{"formula": "ordered BaS₀.₂₅Se₀.₇₅", "sg": "No. 166", "xc": "TASK", "calculated maximum bandgap in the neighbourhood of the Fermi energy [eV]": 3.539, "calculated E_gap (HOMO-LUMO) [eV]": 3.539}
{"formula": "BaCaGeS4", "sg": "P21/m", "case": "Br substituting for S (site 1 of 3), 1 in 16", "xc": "GW (G0W0@r2SCAN)", "calculated maximum bandgap in the neighbourhood of the Fermi energy [eV]": 1.821, "calculated E_gap (HOMO-LUMO) [eV]": 1.821}